Simulation summary

When beta-selenium dioxide (space group Pmc21, orthorhombic) is calculated with r2SCAN+rVV10, the computed largest gap near EF is 4.151 eV and the computed highest occupied to lowest unoccupied eigenvalue gap is 4.151 eV.
When the Sc5SiTe4(100) surface (space group I4/m, tetragonal) (9.1 Å thick) is calculated with PET-OMat-S (machine-learned potential), the surface energy γ is 0.7 J/m².
When an ultrathin sheet of NiCuC4N4 is calculated with MS-B86bl, the largest local spin magnetic moment μ_spin is 0.678 μ_B.
When a Pt-for-Ru substitution (site 1 of 2) in ordered Hf0.5Zr2.5Ru2 (space group P4/mmm, tetragonal) (dopant: Pt, 25%) is calculated with HSE, the density of states within about 0.4 eV of the Fermi energy is 0.502 states/eV per atom.
When an Al-for-Ga substitution (next to 6 Ga, 3 Rh, 4 Ru and 1 Sc) in ScRu2RhGa4 (space group R-3m, rhombohedral) (1 of 16 replaced) is calculated with r²SCAN, the density of states within about 0.4 eV of the Fermi energy is 0.312 states/eV per atom.
When the Ti3CuGa3(100) surface (space group C2/m, monoclinic) (9.8 Å thick) is calculated with MS1 (remark: doubtful: it includes the strain energy of another functional's geometry), the surface energy γ is 2.3 J/m².
We ran r2SCAN+D3(BJ)-ATM on the (001) surface of RhPt8Pd2 (space group C2/m) (17.8 Å film) and found that its surface energy γ is 2.3 J/m².
We ran r2SCAN+rVV10 on the (110) surface of SrCa2Al (space group P4mm) (5.4 Å film) and found that its vacuum work function is 2.8 eV.
We ran MACE-MPA-0+D3(BJ) (machine-learned potential) on a neutral S vacancy defect (site 3 of 6) in ordered Hf0.25Zr0.75S1.5Se0.5 (space group P1, triclinic) (supercell size: 24 atoms, reference: pure elements) and found that its formation energy is 3.4 eV.
When the Mg3S2Se(100) surface (space group Immm, orthorhombic) (5.6 Å thick) is calculated with HSE, the EA is 3.8 eV.
When ordered LaLuTeSe0.5S0.5 (space group P2/m, monoclinic) is calculated with r2SCAN+SOC, the density of states within about 0.4 eV of the Fermi energy is 0.428 states/eV per atom.
We ran r²SCAN on a Ni-for-Zn substitution (site 4 of 5) in Sr2CuZn7 (space group C222, orthorhombic) (1 of 21 replaced) and found that its lattice constant a is 6.194 Å, its cell parameter along the b axis is 6.210 Å, its c-axis lattice parameter is 10.16 Å, its ⟨dNN⟩ (dopant site, 5-fold coordination) is 2.446 Å and its relative variation of the volume per atom is -1.029 %.
When Ru substituting for Ir in Ba3Ir4Ge4 (space group I-42m) (1 in 12) is calculated with r2SCAN+rVV10 (remark: doubtful: it includes the strain energy of another functional's geometry), the ΔE_sub is 0.5 eV.
We ran vdW-DF on the (001) surface of IrPt2B2 (space group C2/m) (10.8 Å film) (remark: doubtful: it includes the strain energy of another functional's geometry) and found that its surface energy γ is 1.5 J/m².
We ran MACE-MPA-0 (machine-learned potential) on a neutral Ti-on-Ni antisite defect in Ti3MoNi2 (space group P4/mmm, tetragonal) (supercell size: 24 atoms, reference: pure elements) and found that its formation energy is 1.2 eV.
When the (010) surface of Pb3SeTe2 (space group C2/c) (6.7 Å film) is calculated with r²SCAN, the surface energy γ is 0.5 J/m².